PtTa2Te6 (space group C2/m), at 0.5 GPa; vdW-DF; density of states N(E) averaged over approximately E<sub>F</sub> ± 0.2 eV 0.456 states/eV per atom
LaPb (space group Pm-3m, cubic); WC; density of states N(E) averaged over approximately E<sub>F</sub> ± 0.2 eV 1.421 states/eV per atom; average Fermi velocity 3.860 10⁵ m/s
Ta<sub>2</sub>WGe<sub>2</sub> (space group P4/mbm, tetragonal), under biaxial strain of +1.5% in the (001) plane; r2SCAN+SOC; density of states N(E) averaged over approximately E<sub>F</sub> ± 0.2 eV 0.526 states/eV per atom; E<sub>strain</sub> 7.206 meV/atom; average in-plane normal stress (+ tensile, − compressive) 4.734 GPa
Ti₂SiSbTe₂ (space group P4̄m2), cell parameters taken from Ti₂SiAsTe₂; LDA; density of states N(E) averaged over approximately E<sub>F</sub> ± 0.2 eV 0.458 states/eV per atom
BiSbTe3 (space group C2/m); HSE06; density of states N(E) averaged over approximately E<sub>F</sub> ± 0.2 eV 0.042 states/eV per atom
Ti<sub>4</sub>CrMoFe<sub>2</sub> (space group P4/mmm, tetragonal); PBEsol; density of states N(E) averaged over approximately E<sub>F</sub> ± 0.2 eV 0.928 states/eV per atom; Voigt–Reuss–Hill shear modulus 74.82 GPa; polycrystalline Young's modulus (Hill) 198.8 GPa; c<sub>11</sub> 289.6 GPa; c<sub>12</sub> 167.7 GPa; c<sub>13</sub> 127.3 GPa
UBiTe (space group P4/nmm, tetragonal), under biaxial strain of +1% in the (001) plane; HSE06; density of states N(E) averaged over approximately E<sub>F</sub> ± 0.2 eV 0.273 states/eV per atom; degree of spin polarisation around E<sub>F</sub> 43.67 %; maximum atom-resolved spin moment 2.703 μB
Zr3AlS (space group Cmcm); HSE06; density of states N(E) averaged over approximately E<sub>F</sub> ± 0.2 eV 0.468 states/eV per atom
MoCo<sub>2</sub>Al<sub>3</sub> (space group P4/mmm, tetragonal); PBEsol; density of states N(E) averaged over approximately E<sub>F</sub> ± 0.2 eV 0.603 states/eV per atom
WMn<sub>2</sub>Ge (space group P4/mmm, tetragonal), under biaxial strain of +1.5% in the (001) plane; WC; density of states N(E) averaged over approximately E<sub>F</sub> ± 0.2 eV 0.459 states/eV per atom; average Fermi velocity 3.268 10⁵ m/s
Mg<sub>3</sub>Y<sub>4</sub>Sn (space group R-3m, rhombohedral); SCAN; density of states N(E) averaged over approximately E<sub>F</sub> ± 0.2 eV 0.706 states/eV per atom
PtPd<sub>2</sub>Ni<sub>6</sub> (space group C2/m, monoclinic); PBEsol; density of states N(E) averaged over approximately E<sub>F</sub> ± 0.2 eV 1.536 states/eV per atom; degree of spin polarisation around E<sub>F</sub> -74.87 %; maximum atom-resolved spin moment 0.736 μB
Zr2WCo3AlGe2 (space group Pm); r²SCAN; density of states N(E) averaged over approximately E<sub>F</sub> ± 0.2 eV 0.510 states/eV per atom; degree of spin polarisation around E<sub>F</sub> 5.55 %; maximum atom-resolved spin moment 1.677 μB
TiV<sub>3</sub>In<sub>2</sub>Ge<sub>2</sub> (space group P3m1, trigonal); PBEsol; density of states N(E) averaged over approximately E<sub>F</sub> ± 0.2 eV 0.847 states/eV per atom
LaBiS (space group P4/nmm, tetragonal), (001)-plane biaxial strain: -2.4%, cell clamped out of plane; PBEsol (remark: doubtful: the k-mesh, or the interpolation on it, may be too coarse); density of states N(E) averaged over approximately E<sub>F</sub> ± 0.2 eV 0.121 states/eV per atom
V<sub>6</sub>GePb (space group Pm-3, cubic), pressurized to 6 GPa; MVS; density of states N(E) averaged over approximately E<sub>F</sub> ± 0.2 eV 1.405 states/eV per atom
AlMo<sub>5</sub> (space group Cmmm, orthorhombic); vdW-DF-cx; density of states N(E) averaged over approximately E<sub>F</sub> ± 0.2 eV 0.810 states/eV per atom
Sr<sub>6</sub>IrO (space group P-31m, trigonal); r2SCAN+SOC; density of states N(E) averaged over approximately E<sub>F</sub> ± 0.2 eV 0.639 states/eV per atom
WRu<sub>3</sub>CoSi<sub>5</sub> (space group P4mm, tetragonal), under biaxial strain of +2.4% in the (001) plane; PBEsol; density of states N(E) averaged over approximately E<sub>F</sub> ± 0.2 eV 0.486 states/eV per atom; E<sub>strain</sub> 19.55 meV/atom; average in-plane normal stress (+ tensile, − compressive) 10.44 GPa
SrPtGa<sub>2</sub>Si (space group I4mm, tetragonal), pressurized to 10 GPa; PBEsol; density of states N(E) averaged over approximately E<sub>F</sub> ± 0.2 eV 0.372 states/eV per atom
FeGa<sub>2</sub>Al<sub>6</sub> (space group P-62m, hexagonal); HSE12s (remark: doubtful: it relaxed to a cell whose proportions differ from the given one's by over 8%); density of states N(E) averaged over approximately E<sub>F</sub> ± 0.2 eV 0.322 states/eV per atom; degree of spin polarisation around E<sub>F</sub> -12.38 %; maximum atom-resolved spin moment 2.616 μB
NaUSe<sub>4</sub> (space group R-3m, rhombohedral); PBEsol; density of states N(E) averaged over approximately E<sub>F</sub> ± 0.2 eV 1.064 states/eV per atom
CoZr<sub>4</sub>N<sub>5</sub> (space group I4/m, tetragonal); optB88-vdW (remark: not the ground state); density of states N(E) averaged over approximately E<sub>F</sub> ± 0.2 eV 0.262 states/eV per atom; degree of spin polarisation around E<sub>F</sub> -4.79 %; maximum atom-resolved spin moment 2.014 μB
RuNiAl (space group P3m1, trigonal), fixed CoNiAl cell; MS-B86bl; density of states N(E) averaged over approximately E<sub>F</sub> ± 0.2 eV 1.006 states/eV per atom
TbNiC2 (space group Amm2); PBEsol+SOC; density of states N(E) averaged over approximately E<sub>F</sub> ± 0.2 eV 2.103 states/eV per atom; maximum atom-resolved spin moment 5.685 μB; largest single-atom μ<sub>orb</sub> (magnitude) 1.638 μB
TiPd<sub>5</sub>Si (space group P4/mmm, tetragonal); r²SCAN; density of states N(E) averaged over approximately E<sub>F</sub> ± 0.2 eV 0.431 states/eV per atom; Voigt–Reuss–Hill shear modulus 76.75 GPa; polycrystalline Young's modulus (Hill) 203.0 GPa; c<sub>11</sub> 268.5 GPa; c<sub>12</sub> 162.8 GPa; c<sub>13</sub> 140.7 GPa
VRh8 (space group I4/mmm), at 9 GPa; r2SCAN+SOC; density of states N(E) averaged over approximately E<sub>F</sub> ± 0.2 eV 0.980 states/eV per atom
TaMoRh<sub>8</sub> (space group Cmmm, orthorhombic); LDA; density of states N(E) averaged over approximately E<sub>F</sub> ± 0.2 eV 1.130 states/eV per atom
LuInSn<sub>2</sub> (space group P4/nmm, tetragonal); rev-vdW-DF2; density of states N(E) averaged over approximately E<sub>F</sub> ± 0.2 eV 0.440 states/eV per atom
BaPbRuGe<sub>2</sub> (space group I4mm, tetragonal); LDA; density of states N(E) averaged over approximately E<sub>F</sub> ± 0.2 eV 0.630 states/eV per atom
TaNbW<sub>6</sub> (space group P4/mmm, tetragonal), under biaxial strain of +1% in the (001) plane; LDA (remark: doubtful: the k-mesh, or the interpolation on it, may be too coarse); density of states N(E) averaged over approximately E<sub>F</sub> ± 0.2 eV 0.383 states/eV per atom
PbCu3Te2Se2 (space group Fmm2); PBEsol; density of states N(E) averaged over approximately E<sub>F</sub> ± 0.2 eV 0.504 states/eV per atom; Voigt–Reuss–Hill shear modulus 15.82 GPa; polycrystalline Young's modulus (Hill) 43.63 GPa; Hill-averaged Poisson ratio 0.379; polycrystalline longitudinal sound velocity 3.475 km s⁻¹; polycrystalline shear wave velocity 1.532 km s⁻¹